Calculated properties

Task: estimate the r2SCAN+rVV10 result for triclinic As6Bi17GdSTe17 [P1] (remark: the magnetic order is undecided).
Answer: max. atomic moment 7.03 Bohr magnetons, magnetization 0.06 T and energy change from FM to the most stable non-FM ordering -1 meV per magnetic atom

Task: estimate the r2SCAN+rVV10 result for W3TeS5 [Pm].
Answer: calculated energy band gap 0.97 eV

Task: estimate the DFT-r2SCAN result for the (310) surface of orthorhombic Al2FO5Sb [Pnma].
Answer: surface energy 1.34 J/m²

Task: estimate the DFT-r2SCAN result for tetragonal As2Ni4Ti [P4_2/mnm].
Answer: heat of formation -0.43 eV per atom

Q: What does r2SCANh, with r2SCAN's spin-orbit correction give for rhombohedral O48RuTi16Zn15 [R3] (wavelength: 450, thickness: 1000, diameter: 30, bias: 2, gap: own, bands: semilocal)?
A: The calculated photodiode band gap is 2.15 eV.

Q: What does DFT-r2SCAN give for CaMo3Se4 [P-1]?
A: The total magnetic moment per atom is 0.00 μB per atom.

Task: estimate the DFT-r2SCAN result for Cd(OH)Br [P-3m1].
Answer: heat of formation -1.07 eV per atom

Task: estimate the r2SCAN+rVV10 result for orthorhombic ordered Rb0.5K0.5HgF3 [Pmc2_1].
Answer: calculated energy band gap 1.49 eV

Task: estimate the DFT-PBEsol result for scheelite-type lutetium vanadate.
Answer: total magnetic moment per atom 0.00 μB per atom

Q: What does DFT-r2SCAN give for Rb5Ba3WSb3O16 [P1]?
A: The total magnetic moment per atom is 0.00 μB per atom.

Task: estimate the DFT-PBEsol result for Rh5AgSn2 [I41/amd].
Answer: heat of formation -0.23 eV per atom

Q: What does vdW-DF3-opt2 give for 3R-WS2 [R3m]?
A: The calculated energy band gap is 0.96 eV.
Experiment gives it an optical gap of 2.07 eV (3R).

Q: What does r2SCAN+rVV10 give for orthorhombic indium monobismuthide [Cmcm]?
A: The total magnetic moment per atom is 0.00 μB per atom.

Task: estimate the DFT-r2SCAN result for trigonal AlFe6RuZr4 [P-3m1].
Answer: max. atomic moment 2.55 Bohr magnetons, magnetization 0.00 T, Fermi-level spin polarization magnitude 0.00 % and energy change from FM to the most stable non-FM ordering -10 meV per magnetic atom

Task: estimate the DFT-r2SCAN result for monoclinic NiTe4Ti2 [P2_1/m].
Answer: heat of formation -0.64 eV per atom

Q: What does DFT-r2SCAN give for the (110) surface of orthorhombic ordered HfTa0.5Nb0.5C2 [Imma]?
A: The surface energy is 1.75 J/m².